Simulation summary

r2SCAN+rVV10 predicts that CsRbAg2PdTe3 (P21/m) has a heat of formation of -0.6 eV/atom.

DFT-r2SCAN gives Ba12TiO8(O2)6 (P-4, #81) a mean atomic volume of 19 Å^3/atom.